Calculated properties

DD-r2SCAN + one-dimensional multiphonon theory with HSE06 coupling gives the Si vacancy in 3C-SiC (μ_tot(q = 0) = 2 μB, μ_tot(q = -1) = 3 μB, q = 0 in a metastable atomic configuration) (remark: may be a broken-symmetry spin state; other routes probably dominate; depends on where the coupling is taken; such values missed their lab check badly, and real capture can be far faster) a direct NMP electron capture cross section, 300 K, charge state 0 of 1.5e-21 cm².

HISS + one-dimensional multiphonon theory with HSE06 coupling predicts that the Li–vacancy complex (Li_Ga–V_N) in GaN (N↑ − N↓ equivalent to 0 μB at q = +1 and 1 μB at q = 0) (remark: one charge is never the lowest (negative U); from an extrapolated curve; such values missed their lab check badly, and real capture can be far faster) has a direct NMP electron capture cross section, 300 K, charge state +1 of 2.3e-16 cm².

HSE06 + one-dimensional multiphonon theory predicts that a Ge interstitial defect in Si (μ_tot(q = +1) = 1 μB, μ_tot(q = 0) = 0 μB, q = +1 in a metastable atomic configuration) (remark: one charge is never the lowest (negative U); from an extrapolated curve; such values missed their lab check badly, and real capture can be far faster) has a σp (direct multiphonon, 300 K, q = 0) of 4.1e-14 cm², a σp (direct multiphonon, 150 K, q = 0) of 6.5e-14 cm², a σp (direct multiphonon, 450 K, q = 0) of 3e-14 cm², a direct multiphonon hole capture coefficient at 300 K for the defect in charge state 0 of 6.4e-07 cm³/s and an Ea(σp) near 300 K, q = 0 before capture of -0.02 eV.

HSE06 + one-dimensional multiphonon theory gives an Os-on-Si substitution in β-Si3N4 (N↑ − N↓ equivalent to 1 μB at q = -3 and 2 μB at q = -4) (remark: one charge is never the lowest (negative U); the spin is unsure; an unsure charge correction; the repulsion is overstated; such values missed their lab check badly, and real capture can be far faster) a direct NMP electron capture cross section, 300 K, charge state -3 of 1e-22 cm², a direct NMP electron capture cross section, 450 K, charge state -3 of 8.6e-22 cm², a direct multiphonon electron capture coefficient at 300 K for the defect in charge state -3 of 1.4e-15 cm³/s and a local Arrhenius activation energy of the electron-capture cross-section σn at about 300 K, trap charge -3 before capture of 0.15 eV.

r2SCAN + one-dimensional multiphonon theory with HSE06 coupling gives interstitial H next to interstitial N in monoclinic HfO2 [P21/c] (net spin 1 μB at charge -1 and 0 μB at charge -2, in a metastable form at charge -2) (remark: one charge is never the lowest (negative U); the same atoms are lower as another defect; the host also self-traps holes; from an extrapolated curve; other routes probably dominate; near or past the s-wave limit, so it only shows fast capture; depends on where the coupling is taken; such values missed their lab check badly, and real capture can be far faster) a σp (direct multiphonon, 300 K, q = -2) of 2.7e-14 cm².

DD-r2SCAN + one-dimensional multiphonon theory with HSE06 coupling predicts that the In vacancy in InGaZnO4 [P2/m] (cation-ordered structure, In site coordinated by 6 O, average distance 2.19 Å, total magnetic moment 1 μB for q = 0 and 2 μB for q = -1, metastable configuration for q = 0) (remark: may be a broken-symmetry spin state; one charge is never the lowest (negative U); from an extrapolated curve; other routes probably dominate; near or past the s-wave limit, so it only shows fast capture; such values missed their lab check badly, and real capture can be far faster) has a σp (direct multiphonon, 300 K, q = -1) of 6e-14 cm².